Calculated properties

RPBE predicts that a (1 2 0) slab of Na3Li4Ca4Bi5 intermetallic (I-4) has a RPBE adsorption energy of OH of -1.57 eV.